First-principles data

- RuSeSn, slab model of the (010) surface, about 9 Å thick, orientation given in the ordered crystal's axes, with sulfur in place of the outermost selenium: hybrid DFT (HSE06) E_vac − E_F 4.60 eV
- Hf3Pt2Sc, slab model of the (110) surface, about 8 Å thick, orientation given in the ordered crystal's axes, with titanium in place of the outermost scandium: DFT (r2SCAN) (remark: doubtful) E_vac − E_F 3.65 eV
- Sc2ZnN (Cmcm), (110) surface, 9.3 Å film: DFT (r2SCAN) E_vac − E_F 2.72 eV
- rhombohedral AgCaPdZn(11-20) surface (R3m), film thickness 4.4 Å: r²SCAN+SOC (remark: doubtful) E_vac − E_F 3.96 eV
- MgGa (P-6m2), (11-20) surface, 6.3 Å film: r²SCAN+SOC E_vac − E_F 3.45 eV
- trigonal Ga2Pt2ScSr(11-20) surface (P-3m1), film thickness 8.8 Å: DFT-PBEsol E_vac − E_F 3.68 eV
- hexagonal Ge2Hf3SiTi3(10-10) surface (P-62m), film thickness 6.0 Å: DFT (r2SCAN) E_vac − E_F 3.88 eV
- Hf2CoGe2 (P4/mbm), (100) surface, 12.4 Å film: DFT (r2SCAN) E_vac − E_F 3.80 eV
- NiSiW, slab model of the (001) surface, about 10 Å thick, orientation given in the ordered crystal's axes, with molybdenum in place of the outermost tungsten: HSEsol E_vac − E_F 4.49 eV
- hexagonal Cu3Ni2Pt(11-20) surface (P-6m2), film thickness 6.4 Å: DFT (r2SCAN) E_vac − E_F 4.71 eV
- cubic IrScYZn(110) surface (F-43m), film thickness 7.1 Å: vdW-DF3-opt1 E_vac − E_F 3.67 eV
- V3W6Cr2, (110) film, about 8 Å thick (on the ordered crystal's own axes), with Fe for the outermost Cr: DFT (r2SCAN) (remark: doubtful) E_vac − E_F 4.61 eV